DFT results

At the HSE06 level, the manganese aluminum oxide MnAl4O8 in #14 shows a Young's modulus in HSE06 of 401 GPa, a shear modulus in HSE06 of 162 GPa and a bulk modulus of 256 GPa.
At the HSE06 level, the aluminum titanium oxide Al4TiO8 in #166 shows a Young's modulus in HSE06 of 308 GPa, a shear modulus in HSE06 of 127 GPa, a bulk modulus in HSE06 of 180 GPa and a Young's modulus over density of 81.4 GPa cm³/g.
At the HSE06 level, BaBe(CO3)2 in #122 shows a Young's modulus in HSE06 of 76 GPa, a shear modulus of 30 GPa, a bulk modulus of 59 GPa, a shear modulus of the softest plane and direction of 13.7 GPa and a share of the volume's shrinking that falls along the least compressible direction of 6.1 %.
According to HSE06, CuCoO2 delafossite has a Young's modulus in HSE06 of 210 GPa, a shear modulus in HSE06 of 79 GPa and a bulk modulus of 203 GPa.
At the HSE06 level, LiNi3O4 in Cmmm shows a Young's modulus in HSE06 of 250 GPa, a shear modulus in HSE06 of 99 GPa and a bulk modulus of 181 GPa.
In experiments on Al2SiO5 (P-1), the shear modulus is 96.6 GPa (kyanite, 298 K) and the bulk modulus is 189 GPa (kyanite, isothermal, Birch-Murnaghan fit with pressure derivative 2.4, poorly constrained, synchrotron powder X-ray diffraction). In experiments on Al2SiO5 (sillimanite, Pnma), the Young's modulus is 236 GPa (single crystal, isotropic average). At the HSE06 level, kyanite (Al2SiO5) in P-1 shows a Young's modulus in HSE06 of 322 GPa, a shear modulus in HSE06 of 132 GPa, a bulk modulus in HSE06 of 190 GPa and a Young's modulus over density of 87.8 GPa cm³/g.
At the HSE06 level, BaSrAlRuO6 in #216 shows a Young's modulus in HSE06 of 274 GPa, a shear modulus in HSE06 of 110 GPa and a bulk modulus of 181 GPa.
According to HSE06, the bismuth scandium molybdenum oxide Bi3ScMo2O12 in #15 has a Young's modulus in HSE06 of 87 GPa, a shear modulus in HSE06 of 35 GPa, a bulk modulus in HSE06 of 58 GPa and an acoustic impedance of 26.6 MRayl.